LDA run on KRbSn2O3 (R-3m) finished: elastic Debye temperature θD = 276.1 K